We ran DFT-r2SCAN on Rb3TiCl2F4 (space group P4/mmm) and found that its ρ is 3.35 g/cm3, its E_hull (compound itself excluded from the hull) is 21 meV per atom and its cohesive energy is 4.28 eV/atom.
When intermetallic YTi2Ga4 (space group #139) is calculated with DFT-PBE, the ρ is 6.14 g/cm3, the E_hull (compound itself excluded from the hull) is 9 meV per atom, the cohesive energy is 4.15 eV/atom and the N(E_F) is 0.77 per eV per atom.
When Li3Yb3BiSb2 (space group P-62m) is calculated with DFT-r2SCAN, the ρ is 7.45 g/cm3, the E_hull (compound itself excluded from the hull) is -7 meV per atom, the cohesive energy is 3.03 eV/atom and the N(E_F) is 0.18 per eV per atom.
We ran DFT-PBE on PrSbTe (space group #62) and found that its ρ is 6.97 g/cm3 and its E_hull (compound itself excluded from the hull) is 19 meV per atom.